{"formula": "Na5TlS4", "sg": "P21212", "xc": "HSE06", "theoretical band gap [eV]": 2.4}
{"formula": "Mg2IrH5", "sg": "P4/nmm", "xc": "HSE06", "theoretical band gap [eV]": 1.3}